Calculated properties

| compound | symmetry | case | theory | remark | isotropic component of the ⁹¹Zr hyperfine tensor [MHz] |
|---|---|---|---|---|---|
| monoclinic ZrO2 | - | H–Al complex (H_i–Al_Zr), charge -1, spin 1/2, about C1 symmetry, nucleus: Zr with 7 O at 2.08 to 2.25 Å, 3.31 Å from the atom with the most spin | r2SCAN on HSE06 geometries | hardly checked against measurements for such a metal; this charge is never the stable one; much of the isotropic part may be the PAW potential's error; the isotropic part is numerically unsure by about 3 MHz; the orbital term is left out, and may be large; the isotropic part lacks core polarization; in a test radical the isotropic part was over 25% off the all-electron value | 21.6 |
| HfZrO4 | Pc | Sb at the Hf position (Sb_Hf), polar orthorhombic phase, Hf and Zr in alternate (001) planes, charge 0, spin 1/2, about C1 symmetry, nucleus: Zr with 7 O at 2.05 to 2.31 Å, 3.6 Å from the atom with the most spin | r2SCAN on HSE06 geometries | this charge is never the stable one; the isotropic part is numerically unsure by about 3 MHz; the isotropic part lacks core polarization; in a test radical the isotropic part was over 25% off the all-electron value | 3.57 |